- monoclinic CsRbK2Pt2Te4 (space group C2): AM05 formation energy per atom -0.8 eV/atom
- triclinic W2Te3Se3 (space group P-1): rev-vdW-DF2 calculated Eg 0.0 eV